Formula	Symmetry	Theory	Remark	Formation energy per atom [eV atom⁻¹]	observed
SnAu$_{5}$	P2/m	r²SCAN	-	0.01	SnAu5 (ζ′, hcp, R32): formation enthalpy -34.8 kJ/mol
InSbSe$_{4}$	P1	HSE06+D3(BJ)	doubtful: it includes the strain energy of another functional's geometry	-0.23	-
SnTeSe$_{4}$	C2/m	RPA@r²SCAN	-	-0.18	-
Sn$_{2}$Cd$_{2}$PSb$_{3}$	C2	SOGGA	-	0.03	-
TiRuLa$_{2}$O$_{6}$	P4/mmm	MACE-MPA-0 (machine-learned potential)	-	-2.76	-
BaSiP$_{2}$O$_{8}$	C2/m	PBEsol	-	-2.73	-
Ti$_{4}$C$_{2}$SnPb	P2/m	MACE-MPA-0 (machine-learned potential)	-	-0.66	-
C$_{10}$H$_{8}$P$_{3}$O$_{6}$V	C2	r²SCAN+D3(BJ)	-	-0.37	-